Calculated properties

ordered CoGa0.5Al0.5 in Fm-3m, (110) surface, 6.0 Å slab
functional: DFT-PBEsol
mean nearest-neighbor separation: 2.412 angstrom
vertical distance between the film's topmost and bottommost nuclei: 4.273 angstrom
shortest interatomic distance: 2.365 angstrom